First-principles data

With r²SCAN+rVV10, we obtain for a 6-layer stack of BN in Ab Ca Ab Bc Ab Bc stacking (sites lettered from the bottom, anions in capitals) (remark: not checked against measurements) a wavefunction weight on layer 6 from the bottom at the valence band edge Ev of 0.00 %, an energy of the conduction band bottom at M with the top-side vacuum level set to zero of -1.099 eV, a wavefunction weight on layer 1 from the bottom at the conduction band edge Ec of 2 %, a wavefunction weight on layer 2 from the bottom at the conduction band edge Ec of 11 %, a wavefunction weight on layer 3 from the bottom at the conduction band edge Ec of 23 % and a wavefunction weight on layer 4 from the bottom at the conduction band edge Ec of 47 %.